Simulation summary

Formula  Case  Theory  Remark  Theoretical mean position of the lowest majority-spin W d level in the band gap above the VBM [eV]  Theoretical bottom of the lowest majority-spin W d level in the gap (above the valence band edge) [eV]  Theoretical upper bound of the lowest majority-spin W d level within the band gap, measured from the VBM [eV]  Lowest majority-spin W-d gap level occupancy [%]  Share on W of the lowest majority-spin W d level in the gap [%]
MgZnO2 (Pmc21) with 6.25% of the Zn sites occupied by W (1.3×10²¹ cm⁻³)  ordered alloy, periodic array of neutral dopants, at the undoped r2SCAN lattice, site symmetry 1, no spin-orbit coupling  r2SCAN  not checked against measurements; another form is close in energy, and other methods may prefer it  1.83  1.60  1.95  100  57